Simulation summary

Calculations on an In atom (neighbours O at 2.16, 2.20, 2.21, 2.28 and 2.47 Å; H at 1.73 Å; nearest metal Zn at 2.81 Å; 1.73 Å from the defect) at an O vacancy holding two H (charge 0; as two H on metals; the missing O was bonded to 1 In, 1 Ga and 2 Zn; nearest metals Ga at 1.9 Å, Zn at 2.1 Å, Zn at 3.1 Å, In at 3.3 Å and In at 3.4 Å) in InGaZnO4 quenched into the amorphous state at 270 K ps⁻¹ with LAK on r²SCAN geometries (remark: such values missed their lab check, which had only other elements; a learned potential made the glass; includes a lasting rearrangement of the glass) yield a ¹¹⁵In nuclear quadrupole coupling constant (C_Q) of -392 MHz and a ηQ of 0.75.